With HSE06-D3(BJ) on r2SCAN+rVV10 geometries, we obtain for one Ar atom on free-standing monolayer 1H-MoSe2 with O in place of one Se of the upper face (in its physisorption well on the way out below) a calculated E_gap(Γ) for a sheet supercell of 81 atoms of 1.89 eV.
With r2SCAN+rVV10, we obtain for one S atom on a free-standing trigonal-prismatic (1H) WSe₂ monolayer with one missing Se in each face at the closest possible spacing (translocation transition state) (remark: bonds of the sheet break open) a calculated E_gap(Γ) for a sheet supercell of 79 atoms of 1.08 eV.
With HSE06-D3(BJ) on r2SCAN+rVV10 geometries, we obtain for one F atom on an unsupported h-BN monolayer with a 21.8° misorientation tilt boundary of five- and seven-membered rings bearing B–B bonds (transition state for passage through the defect, whose two faces differ after relaxation, one taken as the upper) (remark: bonds of the sheet break open; the gap may be that of the cell's other boundary) a calculated E_gap(Γ) for a sheet supercell of 96 atoms of 2.26 eV.